* Ti diffusion along the Σ3(112)[11̄0] symmetric tilt GB in bcc Mo: DFT-PBEsol (remark: the same calculation in r2SCAN missed its lab check) ΔE for moving the solute from its most stable bulk Mo site to the segregation site (negative = downhill) 0.11 eV